1. PbGeSTe in R3m, arsenic substituting for tellurium (As_Te), 14.3% As: DFT (r2SCAN) calculated widest gap near the Fermi level 0.657 eV, calculated gap between filled and empty levels 0.000 eV
2. ZrTi₂Si₃O₁₂ in P1: MACE-MPA-0 (machine-learned potential) bulk modulus 17 GPa